{"formula": "O diffusion into the Si-terminated C49-TiSi2(021) surface", "case": "axes a < c < b, the most weakly bound atom of an adsorbed layer of 4.9 O atoms/nm² (4 per cell), with the others left on the surface, from its most stable site up to 2.37 Å deep to that 2.37 to 4.73 Å deep", "xc": "BEEF-vdW on rescaled rev-vdW-DF2 geometries", "remark": "not checked against measurements; the real surface would probably be partly covered by its own adatoms", "effective barrier for the overall process, ZPE not included [eV]": 1.83}